Computed values

We ran r²SCAN+rVV10 on a slab model of the orthorhombic Pca21 Hf0.5Zr0.5O2 (101) surface (free-standing, 10 cation layers) (polar axis c, Hf and Zr in alternate planes, bare) (remark: not checked against measurements) and found that its cation interlayer distance d_7,8, counted from the positive polar face is 1.872 angstrom, its cation interlayer distance d_8,9, counted from the positive polar face is 1.935 angstrom and its cation interlayer distance d_9,10, counted from the positive polar face is 1.606 angstrom.
We ran r²SCAN+rVV10 on a slab model of the orthorhombic Pca21 HfO2 (101) surface (free-standing, 8 cation layers) (polar axis c, at -3% biaxial strain, with 1 × (OH⁻ added on the positive face and H⁺ added on the negative face) per 34 Å² cell) (remark: not checked against measurements) and found that its cation interlayer distance d_7,8, counted from the positive polar face is 1.694 angstrom.
When a slab model of the orthorhombic Pca21 ZrO2 (101) surface (free-standing, 8 cation layers) (polar axis c, with 2 H2O taken up on each face per 37 Å² cell) is calculated with r²SCAN+rVV10 (remark: not checked against measurements; it may have no barrier to the lower form; only metastable), the cation interlayer distance d_7,8, counted from the positive polar face is 1.727 angstrom.